Calculated properties

Q: What does r2SCAN+rVV10 give for the Cd(0001)/tetragonal zirconia-structured ZrO2(001) interface (remark: this method failed a lab check: a work of adhesion's change between two substrates)?
A: The separation work is 0.530 J/m², the work of adhesion (capped at twice the metal surface energy) is 0.528 J/m² and the angle of contact is 81.4 °.

Q: What does r2SCAN+rVV10 give for the Mg(0001)/Bi2TeO5(100) interface (remark: this method failed a lab check: work of separation)?
A: The ideal work of separation (W_sep) is 0.674 J/m².

Task: estimate the r2SCAN+rVV10 result for Fm-3m BaTe(100) on Fm-3m SrO(100).
Answer: ideal work of separation (W_sep) 0.549 J/m², minimum distance across the interface d_min 2.74 Å and dipole potential step across the interface 1.46 eV

Q: What does r2SCAN+rVV10 give for P-6m2 TaN(10-10) on Pmc21 AlInN2(010) [wurtzite (10-10)] (remark: this method failed a lab check: work of separation)?
A: The ideal work of separation (W_sep) is 1.64 J/m².